Simulation summary

gas-phase protolysis MoO2Br2 + HN(CH3)2 → MoO2(N(CH3)2)Br + HBr
functional: ωB97M-V//ωB97X-D3(BJ)
remark: this method missed its lab check on activation energies
H(TS) − H(separated reactants) at 298 K on the singlet (S = 0) surface: 37.5 kJ mol⁻¹

the gas-phase ligand exchange VOCl3 + AlH3 → VH(O)Cl2 + AlH2Cl
functional: PW6B95-D3(BJ)//ωB97X-D3(BJ)
remark: not checked against measurements; the saddle lies below the separated products
H(TS) − H(separated reactants) at 298 K on the singlet (S = 0) surface: -59.7 kJ mol⁻¹

reaction of SiHCl₃ with H₂O₂ to form SiCl₃OOH and H₂ in the gas phase
functional: PW6B95-D3(BJ)//ωB97X-D3(BJ)
remark: the same calculation in ωB97M-V missed its lab check on activation energies
H(TS) − H(separated reactants) at 298 K on the singlet (S = 0) surface: 133.4 kJ mol⁻¹

the gas-phase reaction SiMeCl3 + HF → SiMeFCl2 + HCl
functional: CCSD(T)//PBE0-D3(BJ)
remark: not checked against measurements; the barrier from the reactants' complex may be much higher
one-step activation enthalpy at 298 K relative to the separated reactants: 126.6 kJ mol⁻¹

the gas-phase protolysis Ga(C2H5)3 + HCOOH → Ga(C2H5)2(HCOO) + C2H6
functional: PBE0-D3(BJ)//ωB97X-D3(BJ)
remark: the same calculation in ωB97M-V missed its lab check on activation energies
H(TS) − H(separated reactants) at 298 K on the singlet (S = 0) surface: -41.6 kJ mol⁻¹

the gas-phase abstraction RhH(CO)4 + H → Rh(CO)4 + H2
functional: CCSD(T)//ωB97X-D3(BJ)
remark: the same calculation in ωB97M-V missed its lab check on activation energies; its basis overbinds saddles with such heavy atoms, so the barrier is probably too low
ΔH‡(298 K) relative to separated reactants on the doublet surface: -1.0 kJ mol⁻¹

exchange reaction TiBr₄(g) + SiCl₄(g) → TiBr₃Cl(g) + SiBrCl₃(g)
functional: ωB97M-V//ωB97X-D3(BJ)
remark: not checked against measurements
H(TS) − H(separated reactants) at 298 K on the singlet (S = 0) surface: 126.6 kJ mol⁻¹

gas-phase reaction TiBr4 + NH3 → TiBr3(NH2) + HBr
functional: CCSD(T)//PBE0-D3(BJ)
remark: not checked against measurements; the barrier from the reactants' complex may be much higher
one-step activation enthalpy at 298 K relative to the separated reactants: 82.3 kJ mol⁻¹